Simulation summary

We ran PBEsol+D3(BJ) on tetragonal SnHgK2Se4 in I-42m (+3% biaxial strain in the (001) plane) and found that its calculated smallest direct gap is 1.674 eV.

We ran DFT-r2SCAN on rhombohedral IGZO (InGaZnO4) in R3m and found that its calculated smallest direct gap is 1.766 eV. In experiments on InGaZnO4 (R-3m), the band gap is 3.5 eV (single crystal).